| crystal | symmetry | method | result |
|---|---|---|---|
| Ta2WTe2Se4 | P3m1, #156 | r2SCAN+rVV10 | mean atoms-in-molecules (AIM) charge on Ta 1.65 e; mean atoms-in-molecules (AIM) charge on W 0.71 e; mean atoms-in-molecules (AIM) charge on Te -0.33 e; mean atoms-in-molecules (AIM) charge on Se -0.84 e |
| Y7Ni2Se2 | Imm2 | r²SCAN | mean atoms-in-molecules (AIM) charge on Y 1.25 e; mean atoms-in-molecules (AIM) charge on Ni -2.64 e; mean atoms-in-molecules (AIM) charge on Se -1.64 e |
| CoCrGeO6 | P42nm, #102 | r2SCAN+U | mean atoms-in-molecules (AIM) charge on Co 1.63 e; mean atoms-in-molecules (AIM) charge on Cr 2.17 e; mean atoms-in-molecules (AIM) charge on Ge 2.58 e; mean atoms-in-molecules (AIM) charge on O -1.06 e |
| Rb3La3PaS8 | R-3m, #166 | r2SCAN+rVV10 | mean atoms-in-molecules (AIM) charge on Rb 0.81 e; mean atoms-in-molecules (AIM) charge on La 1.93 e; mean atoms-in-molecules (AIM) charge on Pa 2.24 e; mean atoms-in-molecules (AIM) charge on S -1.31 e |